Relaxed structures from a DFT study of the step MoO2Cl2 → MoOCl2* + O* on bare Cu(111)

They can include metastable forms, forms that only their symmetry keeps from distorting, and reference structures, such as a clean host or a free molecule. Many lattices were held, and may come from another functional. Learned potentials proposed many of the starting structures, and made any amorphous part.

A slab (2 Cl, 64 Cu, 1 Mo and 2 O atoms), relaxed in r2SCAN+rVV10 with the first 32 atoms held:
69
Lattice="10.07 0 0 -5.035 8.7209 0 0 0 19" pbc="T T F"
Cu 0 1.454 4.75
Cu 2.518 1.454 4.75
Cu 5.035 1.454 4.75
Cu 7.553 1.454 4.75
Cu -1.259 3.634 4.75
Cu 1.259 3.634 4.75
Cu 3.776 3.634 4.75
Cu 6.294 3.634 4.75
Cu -2.517 5.814 4.75
Cu 0 5.814 4.75
Cu 2.517 5.814 4.75
Cu 5.035 5.814 4.75
Cu -3.776 7.994 4.75
Cu -1.259 7.994 4.75
Cu 1.259 7.994 4.75
Cu 3.776 7.994 4.75
Cu 1.259 0.727 6.805
Cu 3.776 0.727 6.805
Cu 6.294 0.727 6.805
Cu 8.811 0.727 6.805
Cu 0 2.907 6.805
Cu 2.517 2.907 6.805
Cu 5.035 2.907 6.805
Cu 7.552 2.907 6.805
Cu -1.259 5.087 6.805
Cu 1.259 5.087 6.805
Cu 3.776 5.087 6.805
Cu 6.294 5.087 6.805
Cu -2.518 7.267 6.805
Cu 0 7.267 6.805
Cu 2.518 7.267 6.805
Cu 5.035 7.267 6.805
Cu 2.505 0.018 8.825
Cu 5.024 0.008 8.832
Cu 10.028 0.004 8.849
Cu 1.237 2.193 8.833
Cu 3.764 2.194 8.833
Cu 5.029 4.349 8.831
Cu 2.503 4.381 8.829
Cu -3.777 6.546 8.826
Cu 1.24 6.548 8.826
Cu 3.745 6.57 8.823
Cu 7.547 0.016 8.9
Cu 6.286 2.193 8.86
Cu 8.785 2.198 8.854
Cu -0.036 4.367 8.866
Cu 7.53 4.383 8.899
Cu -1.302 6.542 8.877
Cu 4.975 1.448 10.847
Cu 0.008 1.473 10.835
Cu 4.978 5.811 10.761
Cu -3.787 8.036 10.805
Cu 7.519 1.389 10.948
Cu 2.491 1.479 10.864
Cu 3.719 3.641 10.855
Cu 1.247 3.654 10.857
Cu -0.015 5.844 10.857
Cu 2.482 5.822 10.866
Cu -1.278 8.029 10.859
Cu 1.214 7.986 10.853
Cu -1.222 3.694 10.957
Cu 6.182 3.675 10.97
Cu -2.571 5.885 11.031
Cu 3.774 7.971 11.025
O 7.534 2.916 12.029
Mo 5.19 6.307 13.097
Cl 4.044 8.291 13.441
Cl -2.596 6.231 13.472
O 4.367 5.036 13.78

A slab (2 Cl, 64 Cu, 1 Mo and 2 O atoms), relaxed in rev-vdW-DF2 with the first 32 atoms held:
69
Lattice="10.07 0 0 -5.035 8.7209 0 0 0 19" pbc="T T F"
Cu 0 1.454 4.75
Cu 2.518 1.454 4.75
Cu 5.035 1.454 4.75
Cu 7.553 1.454 4.75
Cu -1.259 3.634 4.75
Cu 1.259 3.634 4.75
Cu 3.776 3.634 4.75
Cu 6.294 3.634 4.75
Cu -2.517 5.814 4.75
Cu 0 5.814 4.75
Cu 2.517 5.814 4.75
Cu 5.035 5.814 4.75
Cu -3.776 7.994 4.75
Cu -1.259 7.994 4.75
Cu 1.259 7.994 4.75
Cu 3.776 7.994 4.75
Cu 1.259 0.727 6.805
Cu 3.776 0.727 6.805
Cu 6.294 0.727 6.805
Cu 8.811 0.727 6.805
Cu 0 2.907 6.805
Cu 2.517 2.907 6.805
Cu 5.035 2.907 6.805
Cu 7.552 2.907 6.805
Cu -1.259 5.087 6.805
Cu 1.259 5.087 6.805
Cu 3.776 5.087 6.805
Cu 6.294 5.087 6.805
Cu -2.518 7.267 6.805
Cu 0 7.267 6.805
Cu 2.518 7.267 6.805
Cu 5.035 7.267 6.805
Cu 2.502 0.017 8.863
Cu 5.023 0.009 8.869
Cu 7.545 0.017 8.943
Cu 10.029 0.003 8.883
Cu 1.236 2.193 8.869
Cu 3.762 2.193 8.87
Cu 6.284 2.194 8.899
Cu 8.782 2.198 8.89
Cu -0.038 4.367 8.906
Cu 2.501 4.381 8.866
Cu 5.028 4.352 8.872
Cu 7.529 4.381 8.941
Cu -3.78 6.545 8.861
Cu -1.3 6.543 8.915
Cu 1.239 6.549 8.864
Cu 3.746 6.568 8.86
Cu 4.98 5.816 10.839
Cu 4.973 1.449 10.924
Cu 0.003 1.468 10.907
Cu 2.488 1.476 10.948
Cu 3.718 3.641 10.932
Cu 1.246 3.652 10.94
Cu -0.018 5.843 10.937
Cu 2.482 5.823 10.947
Cu -3.793 8.03 10.882
Cu -1.281 8.026 10.939
Cu 1.214 7.987 10.935
Cu 7.517 1.392 11.027
Cu -1.226 3.693 11.035
Cu 6.185 3.676 11.057
Cu -2.572 5.881 11.112
Cu 3.77 7.973 11.112
O 7.537 2.914 12.14
Mo 5.211 6.324 13.2
Cl -2.581 6.251 13.589
Cl 4.053 8.292 13.574
O 4.399 5.031 13.883

A slab (2 Cl, 64 Cu, 1 Mo and 2 O atoms), relaxed in PBEsol with the first 32 atoms held:
69
Lattice="10.07 0 0 -5.035 8.7209 0 0 0 19" pbc="T T F"
Cu 0 1.454 4.75
Cu 2.518 1.454 4.75
Cu 5.035 1.454 4.75
Cu 7.553 1.454 4.75
Cu -1.259 3.634 4.75
Cu 1.259 3.634 4.75
Cu 3.776 3.634 4.75
Cu 6.294 3.634 4.75
Cu -2.517 5.814 4.75
Cu 0 5.814 4.75
Cu 2.517 5.814 4.75
Cu 5.035 5.814 4.75
Cu -3.776 7.994 4.75
Cu -1.259 7.994 4.75
Cu 1.259 7.994 4.75
Cu 3.776 7.994 4.75
Cu 1.259 0.727 6.805
Cu 3.776 0.727 6.805
Cu 6.294 0.727 6.805
Cu 8.811 0.727 6.805
Cu 0 2.907 6.805
Cu 2.517 2.907 6.805
Cu 5.035 2.907 6.805
Cu 7.552 2.907 6.805
Cu -1.259 5.087 6.805
Cu 1.259 5.087 6.805
Cu 3.776 5.087 6.805
Cu 6.294 5.087 6.805
Cu -2.518 7.267 6.805
Cu 0 7.267 6.805
Cu 2.518 7.267 6.805
Cu 5.035 7.267 6.805
Cu 2.501 0.018 8.829
Cu 5.021 0.009 8.836
Cu 1.233 2.194 8.835
Cu 3.761 2.194 8.835
Cu 5.026 4.35 8.836
Cu 2.499 4.383 8.831
Cu 6.289 6.545 8.832
Cu 1.237 6.55 8.831
Cu 3.743 6.572 8.83
Cu 7.545 0.017 8.906
Cu 10.024 0.003 8.851
Cu 6.283 2.195 8.864
Cu 8.781 2.199 8.856
Cu -0.04 4.369 8.869
Cu 7.526 4.385 8.905
Cu -1.306 6.542 8.882
Cu 0.002 1.472 10.839
Cu 4.972 5.808 10.776
Cu -3.793 8.035 10.812
Cu 4.97 1.45 10.851
Cu 2.486 1.479 10.867
Cu 3.715 3.64 10.859
Cu 1.242 3.654 10.862
Cu -0.021 5.844 10.864
Cu 2.478 5.823 10.873
Cu -1.283 8.029 10.866
Cu 1.212 7.989 10.861
Cu 7.515 1.397 10.953
Cu -1.232 3.692 10.958
Cu 6.185 3.673 10.979
Cu 3.77 7.973 11.049
Cu -2.578 5.887 11.054
O 7.535 2.917 12.041
Mo 5.244 6.377 13.093
Cl -2.558 6.301 13.445
Cl 4.067 8.323 13.425
O 4.457 5.112 13.833
